1. In2AlNAs2 (space group P3m1), (11-20) surface, 7.9 Å film: SG4 CBM depth below vacuum 4.32 eV
2. Ca₂GeS₄ (space group Fddd), (010)-oriented surface, 12.1-Å-thick slab: hybrid DFT (HSE06) CBM depth below vacuum 3.48 eV
3. Cs₂AuCdO (space group P2₁/m), (010)-oriented surface, 4.9-Å-thick slab: hybrid DFT (HSE06) CBM depth below vacuum 1.47 eV
4. Mg₂MnCl₆ (space group C2/m), 2D slab, 2 ML: vdW-DF-C09 CBM depth below vacuum 4.47 eV
5. ZnRe2O8 (space group P-3m1), sheet, 2 layers: r2SCAN+rVV10 CBM depth below vacuum 4.83 eV
6. ZrP₂O₆F₂, H_F in a sheet, sublattice concentration 1/6: DFT (r2SCAN) (remark: doubtful) CBM depth below vacuum 2.96 eV
7. Cs₂PdS₂ (space group Immm), (010)-oriented surface, 7.4-Å-thick slab: DFT (PBEsol) CBM depth below vacuum 2.25 eV
8. ordered Cd₀.₂Hg₀.₈Te (space group I4̄m2), (100)-oriented surface, 9.2-Å-thick slab: DFT (r2SCAN) CBM depth below vacuum 4.22 eV